DFT results

| crystal | space group | system | functional | remark | result |
|---|---|---|---|---|---|
| BaTaS3 | P63/mmc, hexagonal | - | r²SCAN | doubtful | electronic density of states near the Fermi level (within about 0.4 eV) 0.233 states/eV per atom |
| MnNi3Al2 | P4/mmm, tetragonal | Ga_Ni (next to 8 Al), 1 in every 12 substituted | r²SCAN | - | electronic density of states near the Fermi level (within about 0.4 eV) 0.465 states/eV per atom; spin polarization ratio near the Fermi energy -23.18 %; M_tot per cell 18.89 μ_B; maximum atom-resolved spin moment 3.851 μ_B |
| Nb2Cr2CN | P21/m | - | GGA-PBEsol | - | electronic density of states near the Fermi level (within about 0.4 eV) 0.456 states/eV per atom |
| ThWB4 | Cmmm | Mo substituting for W, 1 in 4 | r²SCAN | - | electronic density of states near the Fermi level (within about 0.4 eV) 0.310 states/eV per atom |